Simulation summary

Within DFT (LDA), Ag6As2O6SeS [R3] is found to have a hole effective mass (harmonic mean over directions) of 0.767 m_0. Li$_2$GeSSe$_2$ [Cmc2$_1$, #36] was studied in DFT-PBEsol (remark: doubtful), where its hole effective mass (harmonic mean over directions) equals 0.564 m_0. Pt$_2$Se$_2$ClF$_3$ [P1, #1] was studied in r2SCAN+rVV10, where its hole effective mass (harmonic mean over directions) equals 2.095 m_0, its G$_{VRH}$ equals 13.33 GPa, its VRH Young's modulus equals 34.30 GPa and its polycrystalline Poisson's ratio ν (Hill average) equals 0.287. Ba2HFCl2 [P-4m2] was studied in AM05 (remark: doubtful), where its hole effective mass (harmonic mean over directions) equals 3.475 m_0. Within DFT-PBEsol, B$_3$N$_2$P [Imm2, #44] (remark: doubtful) is found to have a hole effective mass (harmonic mean over directions) of 0.320 m_0. Within r2SCAN+D3(BJ), ZnMg$_3$Se$_4$ [R-3m, #166] is found to have a hole effective mass (harmonic mean over directions) of 0.607 m_0. SnCdLi$_2$TeSe$_3$ [Cm, #8] was studied in DFT-PBEsol (remark: doubtful), where its hole effective mass (harmonic mean over directions) equals 0.363 m_0. Within hybrid DFT (HSE06), Na$_5$F$_4$Br [I4/m, #87] (remark: doubtful) is found to have a hole effective mass (harmonic mean over directions) of 5.706 m_0. Within DFT (r2SCAN), Al$_2$In$_5$P$_4$As$_3$ [R3m, #160] is found to have a hole effective mass (harmonic mean over directions) of 0.203 m_0. Zn$_4$Be$_2$S$_2$TeSe$_3$ [C2, #5] was studied in MGGAC, where its hole effective mass (harmonic mean over directions) equals 0.421 m_0. Zn$_3$Mg$_2$O$_5$ [Cm, #8] was studied in BEEF-vdW (remark: doubtful), where its hole effective mass (harmonic mean over directions) equals 0.785 m_0. Zn$_2$Cd$_3$Se$_4$Te [Imm2, #44] was studied in DFT (r2SCAN), where its hole effective mass (harmonic mean over directions) equals 0.530 m_0.